First-principles data

Crystal, Symmetry, Method, Result
triclinic C₁₈H₂₂N₄O₆, No. 2, r2SCAN+rVV10 shifted to the HSE06 gap, index of refraction at 52° to the b-axis for a wavelength of 589 nm 1.50; n(589 nm) at 30° from the a axis 1.80; n(589 nm) at 37° from c 1.85
tetragonal Ba₇Sb₃O₂, No. 139, r2SCAN+rVV10, Fermi-level DOS including spin-orbit effects 0.40 per eV per atom
monoclinic In₂Nb₃Cl₉, No. 12, DFT (r2SCAN), calculated bandgap 1.1 eV
triclinic ZnCoO(PO₄), No. 2, r2SCAN+U, per-atom electron population of the occupied Zn(3d) states 9.9; centre of gravity of the occupied Zn 3d states with respect to the top of the valence band -4.61 eV; per-atom electron population of the occupied Co(3d) states 6.9; centre of gravity of the occupied Co 3d states with respect to the top of the valence band -3.78 eV; per-atom electron population of the occupied P(3p) states 1.0; centre of gravity of the occupied P 3p states with respect to the top of the valence band -5.73 eV
monoclinic NaSrGaP₂, No. 12, r2SCAN+SOC, valence-band spin splitting Δv 0.00 meV; valence-band spin-splitting coefficient α 0.00 eV Å; spin splitting of the conduction band 0.00 meV; spin-splitting parameter α of the conduction band 0.00 eV Å
trigonal ZnRu₂O₆, No. 150, DFT (r2SCAN), Js 0.001 T; P(EF) -4 %
orthorhombic BaIr₂Al₃, No. 63, DFT (r2SCAN), Ba 5d PDOS at EF (states/eV/Ba atom) 0.54; Ir 5d PDOS at EF (states/eV/Ir atom) 0.43; Al 3p PDOS at EF (states/eV/Al atom) 0.30
Pt6GaSi, I-42m, DFT (r2SCAN), absorption cross section per unit volume of a small sphere in water from 400 to 700 nm 12 μm²/μm³; absorption cross section per unit volume of a small sphere in water from 700 to 1350 nm 3.6 μm²/μm³
monoclinic Zr₂Ir₂SbAs, No. 6, DFT (r2SCAN), atomic volume 20 Å³ per atom
tetragonal RbTl(SeH)₂, No. 87, hybrid DFT (HSE06), calculated direct band gap 2.33 eV; calculated Eg (with SOC) 2.08 eV; calculated spin-orbit-corrected direct band-gap energy 2.08 eV
tetragonal MgMoNi₆, No. 123, DFT (r2SCAN), Mo quadrupolar coupling magnitude 1.08 MHz; highest nuclear quadrupole resonance frequency of molybdenum 0.325 MHz
tetragonal Cs₂RbGa₉, No. 119, DFT (r2SCAN), energy offset between the first and second valence bands 0.44 eV
rhombohedral Mg₁₂RuZn₆, No. 148, DFT (r2SCAN), stiffness matrix element C11 106 GPa; stiffness matrix element C12 40.0 GPa; stiffness matrix element C13 24.5 GPa; stiffness matrix element C33 94.3 GPa; stiffness matrix element C44 20.3 GPa; stiffness matrix element C14 3.3 GPa
tetragonal VMn₂Al₃, No. 99, DFT (r2SCAN), Js 0.33 T; P(EF) 11 %
monoclinic Sc₃Te₄, No. 12, r2SCAN+rVV10, stiffness matrix element C11 89.8 GPa; stiffness matrix element C12 29.3 GPa; stiffness matrix element C13 33.0 GPa; stiffness matrix element C22 87.3 GPa; stiffness matrix element C23 30.6 GPa; stiffness matrix element C33 87.5 GPa
monoclinic Cr₃Te₂S₂, No. 12, DFT (r2SCAN), "plasma energy ħω_p 1.67 eV; vF,rms 2.66 ×10⁵ m/s; product of electrical resistivity ρ and carrier mean free path λ 51.9 ×10⁻¹⁶ Ω m²; plasma frequency along the direction where it is lowest 1.25 eV; largest principal plasma frequency 1.92 eV; resistivity × MFP along the best axis 40.4 ×10⁻¹⁶ Ω m²"